We ran r²SCAN on Ag$_{2}$InSbSe$_{4}$ in No. 39 and found that its atomic volume is 28.5 A^3/atom.

We ran HSE on a Ge substitutional on P ($\mathrm{Ge_{P}}$) (site 2 of 4) in a sheet of silicon diphosphide (SiP$_{2}$) (1 in 32) and found that its calculated maximum gap around the Fermi energy is 0.900 eV, its calculated energy separation between the highest filled and lowest empty states is 0.854 eV, its net spin magnetization integrated over the cell is 1 Bohr magnetons and its maximum site-projected spin moment is 0.248 Bohr magnetons.

When a two-dimensional structure of TiV$_{2}$Se$_{6}$ is calculated with r²SCAN, the DOS within ~0.4 eV of E$_{F}$ is 0.370 states/eV per atom, the spin polarization ratio near the Fermi energy is 69.52 % and the maximum site-projected spin moment is 1.342 Bohr magnetons.

When NbW3Rh4Ni8 in I4/mmm is calculated with WC (remark: doubtful: it includes the strain energy of another functional's geometry), the E$_{f}$ is -0.12 eV atom⁻¹.

We ran r²SCAN on a neutral Cu-site vacancy ($\mathrm{V_{Cu}}$) in SrCuF$_{4}$ in No. 140 (24-atom cell, from the pure elements) and found that its defect formation energy is 5.17 eV.

When a neutral O vacancy (site 2 of 3) in BaSO4 in Pnma (48-atom cell, from the pure elements) is calculated with HSE (remark: doubtful: it includes the strain energy of another functional's geometry), the defect formation energy is 2.95 eV.

When CsLiTlBi in R3m is calculated with HSE, the calculated maximum gap around the Fermi energy is 0.668 eV and the calculated energy separation between the highest filled and lowest empty states is 0.668 eV.

When a neutral Ge vacancy (4-fold site) in Y2Ir4GaGe3 in P-4m2 (30-atom cell, from the pure elements) is calculated with GGA-PBEsol, the defect formation energy is 1.47 eV.

We ran r²SCAN on InGa2Al3As6 in Pmm2 and found that its lattice parameter a is 4.057 Å, its lattice parameter b is 12.19 Å and its c is 5.749 Å.

We ran GGA-PBEsol on a Ga substitutional on Pb ($\mathrm{Ga_{Pb}}$) in SrCaPb in No. 62 (1 in 8) and found that its substitution energy is 1.16 eV.

When Zr$_{3}$GeS$_{2}$Se$_{6}$ in No. 1 is calculated with PET-MAD-S 1.6 (machine-learned potential) (remark: doubtful: it includes the strain energy of another functional's geometry), the E$_{mix}$ (ref. Zr$_{2}$SSe$_{3}$ and Ge$_{2}$SSe$_{3}$, both P$\bar{1}$) is 49.13 meV per atom.

We ran vdW-DF on CrMoFe in No. 65 (remark: doubtful: it includes the strain energy of another functional's geometry) and found that its E$_{f}$ is 0.15 eV atom⁻¹.

We ran HSE on a S substitutional on O ($\mathrm{S_{O}}$) (site 8 of 9) in La$_{4}$Y$_{2}$O$_{9}$ in No. 1 (1 in 18) and found that its calculated maximum gap around the Fermi energy is 5.061 eV and its calculated energy separation between the highest filled and lowest empty states is 5.061 eV.

In the lab, GaS (P63/mmc) shows an ionisation energy of 6.5 eV. We ran MS1 on a sheet of GaS in C2/m (1 layer) and found that its E$_{vac}$ − E$_{VBM}$ is 6.11 eV.

When MnPSe$_{4}$ in No. 12 is calculated with GGA-PBEsol, the DOS within ~0.2 eV of E$_{F}$ is 0.248 states/eV per atom, the spin polarization ratio near the Fermi energy is -5.56 % and the maximum site-projected spin moment is 2.599 Bohr magnetons.

We ran DD-r2SCANH on a neutral In-on-Al antisite in InGaAl2P4 in Pmm2 (64-atom supercell) and found that its calculated maximum gap around the Fermi energy is 2.401 eV and its calculated energy separation between the highest filled and lowest empty states is 2.401 eV.